DFT results

Compound  System  Theory  Remark  Core-level Ti 2p3/2 binding-energy shift (relative to Ti bonded to 4 N in gaseous Ti(NMe2)4) [eV]
a-InGaZnO4 functionalized with OH at 6.9 groups/nm²  Ti atom (bonded to 4 N, and to O of the surface) of intact adsorbed Ti(NMe2)4, coverage 0.86 per nm²  PBEsol ΔSCF on r2SCAN+rVV10 geometries  not checked against measurements; one small patch, and a learned potential made the glass; the surface is metastable, as it has a lower form; less sure for a transition metal in a compound  0.06